Calculated properties

compound & functional & ρ_calc [g/cm3] & mean distance to the closest neighbouring atom [Å] & lattice constant a [Å] & c-axis length [Å] & ⟨d⟩ from the Zr site to its 6 NNs [Å] & observed \\
\hline
anatase-type zirconium oxide & HSE06 hybrid DFT & 4.792 & 2.068 & 4.000 & 10.67 & 2.093 & ZrO2 (monoclinic, P21/c): density 5.83 g/cm³ (theoretical (fully dense)) \\